DFT results

With LAK on r2SCAN geometries, we obtain for an O atom (bonded to 2 In, 1 Ga and 1 Zn; 2.47 Å from the defect) at interstitial H (charge -1; as H on metal; nearest metals Ga at 1.8 Å, In at 2.0 Å, Ga at 2.9 Å, In at 2.9 Å and In at 3.0 Å) in amorphous InGaZnO4 (remark: such values missed their lab check; a learned potential made the glass; usually not the lowest form at this charge) a NQCC C_Q for ¹⁷O of -3.17 MHz.